Simulation summary

## Si-O bond breaking by H3PO4(aq) in SiO2 modeled as a SiF3-OSi(OH)3 cluster, etchant 1 mol dm⁻³, 1 additional explicit solvent water, associative mechanism
ωB97M-V/SMD//B3LYP-D4 results
remark: this method missed its lab check
electronic energy of the fourth transition state relative to the separated reactants (Si-O breaks): -20.8 kJ/mol
electronic energy of the product complex relative to the separated reactants: -45.0 kJ/mol